Computed values

- amorphous In55Zn28W10Ga7 oxide: r2SCAN with HSE06's shift (remark: a learned potential made the glass) calculated Tauc-plot optical bandgap 2.70 eV, real part of the refractive index at 633 nm 2.088
- amorphous Si55Al40B5 oxynitride with 42% N: r2SCAN with HSE06's shift (remark: a learned potential made the glass) calculated Tauc-plot optical bandgap 5.30 eV, real part of the refractive index at 633 nm 1.785
- melt-quenched amorphous HZO (Hf:Zr = 66:34): r2SCAN with HSE06's shift (remark: a learned potential made the glass) calculated Tauc-plot optical bandgap 5.22 eV, real part of the refractive index at 633 nm 2.128
- melt-quenched amorphous Al27B7.3Zr5.1Si3.4O34.3N22.9: r2SCAN with HSE06's shift (remark: a learned potential made the glass) calculated Tauc-plot optical bandgap 4.21 eV, real part of the refractive index at 633 nm 1.926
- melt-quenched amorphous Si-Na-O (cation ratio Si:Na = 66:34): r2SCAN with HSE06's shift (remark: a learned potential made the glass) calculated Tauc-plot optical bandgap 5.86 eV, real part of the refractive index at 633 nm 1.487
- melt-quenched amorphous Hf-Al-Mg-O (cation ratio Hf:Al:Mg = 66:23:11): r2SCAN with HSE06's shift (remark: a learned potential made the glass) calculated Tauc-plot optical bandgap 5.57 eV, real part of the refractive index at 633 nm 2.003
- melt-quenched amorphous Zr-Ta-O (cation ratio Zr:Ta = 52:48): r2SCAN with HSE06's shift (remark: a learned potential made the glass) calculated Tauc-plot optical bandgap 4.87 eV, real part of the refractive index at 633 nm 2.167
- melt-quenched amorphous Nb-Si-Ti-O (cation ratio Nb:Si:Ti = 40:32:28): r2SCAN with HSE06's shift (remark: a learned potential made the glass) calculated Tauc-plot optical bandgap 4.34 eV, real part of the refractive index at 633 nm 1.992
- amorphous Al0.58Hf0.27Si0.15OxNy (N/(N+O) = 0.5): r2SCAN with HSE06's shift (remark: a learned potential made the glass) calculated Tauc-plot optical bandgap 4.08 eV, real part of the refractive index at 633 nm 2.049
- melt-quenched amorphous germanium-antimony-selenium (35 at.% Ge, 26 at.% Sb and 39 at.% Se): r2SCAN with HSE06's shift (remark: a learned potential made the glass; this method failed a lab check: Tauc gap, between like materials) calculated Tauc-plot optical bandgap 0.533 eV
- melt-quenched amorphous indium-arsenic-tellurium-selenium (17 at.% In, 31 at.% As, 29 at.% Te and 23 at.% Se): r2SCAN with HSE06's shift (remark: a learned potential made the glass; this method failed a lab check: Tauc gap, between like materials) calculated Tauc-plot optical bandgap 0.945 eV
- melt-quenched amorphous germanium-arsenic-antimony-tellurium (22 at.% Ge, 24 at.% As, 22 at.% Sb and 32 at.% Te): r2SCAN with HSE06's shift (remark: a learned potential made the glass; this method failed a lab check: Tauc gap, between like materials) calculated Tauc-plot optical bandgap 0.428 eV
- melt-quenched amorphous germanium-arsenic-selenium-sulfur (18 at.% Ge, 12 at.% As, 45 at.% Se and 25 at.% S): r2SCAN with HSE06's shift (remark: a learned potential made the glass; this method failed a lab check: Tauc gap, between like materials) calculated Tauc-plot optical bandgap 1.97 eV
- melt-quenched amorphous Y-Sr-La-O (cation ratio Y:Sr:La = 59:27:14): r2SCAN with HSE06's shift (remark: a learned potential made the glass) calculated Tauc-plot optical bandgap 4.75 eV, real part of the refractive index at 633 nm 1.947
- melt-quenched amorphous (Zr0.6Ti0.4)O2: r2SCAN with HSE06's shift (remark: a learned potential made the glass) calculated Tauc-plot optical bandgap 4.22 eV, real part of the refractive index at 633 nm 2.274
- amorphous Si oxide: r2SCAN with HSE06's shift (remark: a learned potential made the glass) calculated Tauc-plot optical bandgap 8.11 eV, real part of the refractive index at 633 nm 1.456
- melt-quenched amorphous Al-doped SiO2 (23 cation % Al): r2SCAN with HSE06's shift (remark: a learned potential made the glass) calculated Tauc-plot optical bandgap 6.76 eV, real part of the refractive index at 633 nm 1.508
- amorphous Hf70La23Al7 oxynitride with 43% N: r2SCAN with HSE06's shift (remark: a learned potential made the glass) calculated Tauc-plot optical bandgap 3.28 eV, real part of the refractive index at 633 nm 2.356
- amorphous As22Sb18Se41S19: r2SCAN with HSE06's shift (remark: a learned potential made the glass; this method failed a lab check: Tauc gap, between like materials) calculated Tauc-plot optical bandgap 1.53 eV
- melt-quenched amorphous Ta-Hf-Al-O (cation ratio Ta:Hf:Al = 37:35:28): r2SCAN with HSE06's shift (remark: a learned potential made the glass) calculated Tauc-plot optical bandgap 4.89 eV, real part of the refractive index at 633 nm 2.022
- melt-quenched amorphous Al-Hf-O (cation ratio Al:Hf = 51:49): r2SCAN with HSE06's shift (remark: a learned potential made the glass) calculated Tauc-plot optical bandgap 5.64 eV, real part of the refractive index at 633 nm 1.910
- melt-quenched amorphous germanium-silicon-selenium (30 at.% Ge, 38 at.% Si and 32 at.% Se): r2SCAN with HSE06's shift (remark: a learned potential made the glass; this method failed a lab check: Tauc gap, between like materials) calculated Tauc-plot optical bandgap 1.00 eV
- melt-quenched amorphous germanium-antimony-sulfur (29 at.% Ge, 18 at.% Sb and 53 at.% S): r2SCAN with HSE06's shift (remark: a learned potential made the glass; this method failed a lab check: Tauc gap, between like materials) calculated Tauc-plot optical bandgap 1.19 eV
- melt-quenched amorphous Sn-In-W-Zn-O (cation ratio Sn:In:W:Zn = 68:18:8:6): r2SCAN with HSE06's shift (remark: a learned potential made the glass) calculated Tauc-plot optical bandgap 2.70 eV, real part of the refractive index at 633 nm 2.086